Computed values

* ZrRh8 (I4/mmm): MS-PBEl formation energy per atom -0.25 eV per atom
* trigonal Ir3PtNi2 intermetallic (P3m1, no. 156): MS-PBEl (remark: doubtful: it includes the strain energy of another functional's geometry) formation energy per atom 0.07 eV per atom
* rhombohedral strontium aluminum tin oxide SrAl2SnO6 (R32, no. 155): DFT (LDA) formation energy per atom -2.90 eV per atom
* trigonal molybdenum nickel silicide MoNi3Si5 (P3m1, no. 156): AM05 (remark: doubtful: it includes the strain energy of another functional's geometry) formation energy per atom -0.36 eV per atom
* trigonal Nb2V2CN (P3m1, no. 156): vdW-DF-C09 (remark: doubtful: it includes the strain energy of another functional's geometry) formation energy per atom -0.83 eV per atom
* tetragonal SnCdBeGeP4 (I-4, no. 82): DFT-r2SCAN formation energy per atom -0.18 eV per atom
* rhombohedral MgMnRu2 intermetallic (R-3m, no. 166): AM05 (remark: doubtful: it includes the strain energy of another functional's geometry) formation energy per atom 0.21 eV per atom
* rhombohedral strontium lanthanum zirconium oxide SrLa2ZrO6 (R-3, no. 148): DFT-HSE06 (remark: doubtful: it includes the strain energy of another functional's geometry) formation energy per atom -3.45 eV per atom
* HfZrO4 (P4/nmm): LAK (remark: doubtful: it includes the strain energy of another functional's geometry) formation energy per atom -3.80 eV per atom
* trigonal Zn2Mg4Se5Te (P3m1, no. 156): DFT-r2SCAN formation energy per atom -1.16 eV per atom
* monoclinic Fe2Pt3Ni7 intermetallic (C2/m, no. 12): SOGGA (remark: doubtful: it includes the strain energy of another functional's geometry) formation energy per atom -0.11 eV per atom
* orthorhombic cesium thallium copper iodide CsTlCu2I4 (I222, no. 23): DFT-r2SCAN formation energy per atom -0.80 eV per atom
* monoclinic AlIn2PAs2 (Pm, no. 6): DFT-HSE06 (remark: doubtful: it includes the strain energy of another functional's geometry) formation energy per atom -0.43 eV per atom
* Hg3PbS2Se2 (Cmm2): PET-MAD-S 1.6 (machine-learned potential) formation energy per atom -0.28 eV per atom
* tetragonal Zn2NF (I4_1/amd, no. 141): SevenNet-l3i5 (machine-learned potential) formation energy per atom -0.76 eV per atom
* monoclinic Cu8Ti3 intermetallic (C2/m, no. 12): DFT (LDA) (remark: doubtful: it includes the strain energy of another functional's geometry) formation energy per atom -0.03 eV per atom